## C<sub>22</sub>H<sub>15</sub>F<sub>2</sub>O<sub>6</sub>P [P1, triclinic]
DD-RSH-CAM results
theoretical band gap: 6.40 eV